Calculated properties

crystal	symmetry	functional	formation energy per atom [eV atom⁻¹]
CsK2InBi2	Ibam, orthorhombic	r2SCAN+rVV10	-0.48
Gd2ZnFeO6	R-3	r2SCAN+U	-2.64
BaHg4F12	Im-3m, cubic	r2SCAN meta-GGA	-1.88
C10H2Ag4O8	P21/c, monoclinic	r2SCAN+rVV10	-0.51
antiperovskite Ni3CuN	-	r2SCAN meta-GGA	-0.02
CuAg2Au9	P4/mmm, tetragonal	r2SCAN meta-GGA	-0.04
CsAcO2	R-3m, rhombohedral	r2SCAN meta-GGA	-2.73
Ba2ReF8	C2/m	r2SCAN meta-GGA	-3.37
Ag2InAsSe4	P1, triclinic	r2SCAN+rVV10	-0.28
Ba8AuGa2	C2/m, monoclinic	r2SCAN meta-GGA	-0.32
La4SiAsSe2	P2/m, monoclinic	r2SCAN+rVV10	-1.85
La3Sb5O12	I-43m	r2SCAN meta-GGA	-2.37